Simulation summary

| compound | system | theory | remark | IR band intensity per simulation cell (electric field along the surface normal) [km/mol] |
|---|---|---|---|---|
| α-cristobalite SiO2(101) with 4.9 single silanols per nm² | band of the Si-O stretch of OH bonded to Si (mixed with the bend of OH bonded to Si; motion of the slab's own bonds; 5 modes per cell) at the reacting site before the step O-SiMe3* + HfCl4 → O-HfCl3* + SiMe3Cl (earlier: SiMe3(NMe2) binds at O-H and loses NMe2 as HNMe2), 1.6 nm² cell | PBEsol | not checked against measurements | 340 |